Calculated properties

Q: What does DFT-PBE give for tetragonal BiNaF2I2 (space group P4mm)?
A: The theoretical density is 5.338 g cm⁻³, the mean NN distance is 2.719 angstrom, the lattice constant a is 4.358 angstrom, the length of lattice vector c is 8.579 angstrom and the mean distance d<sub>avg</sub> of the 13 nearest atoms from the I site is 3.705 angstrom.

Task: estimate the DFT-PBE result for CrTi6C4Zr (space group P-6m2).
Answer: theoretical density 5.059 g cm⁻³, mean NN distance 2.244 angstrom, lattice constant a 3.061 angstrom, length of lattice vector c 19.35 angstrom and mean distance d<sub>avg</sub> of the 6 nearest atoms from the Zr site 3.061 angstrom

Task: estimate the DFT-PBE result for AlBAs<sub>2</sub> (space group R3m, #160).
Answer: theoretical density 4.177 g cm⁻³, mean NN distance 2.196 angstrom, lattice constant a 3.715 angstrom, length of lattice vector c 18.72 angstrom and d<sub>avg</sub> (As site to first-shell neighbours) 2.260 angstrom

Q: What does DFT-PBEsol give for MnWC2 (space group Amm2)?
A: The theoretical density is 12.15 g cm⁻³, the mean NN distance is 1.785 angstrom, the lattice constant a is 2.619 angstrom, the lattice parameter b is 3.772 angstrom, the length of lattice vector c is 7.272 angstrom and the mean distance d<sub>avg</sub> of the 15 nearest atoms from the W site is 2.516 angstrom.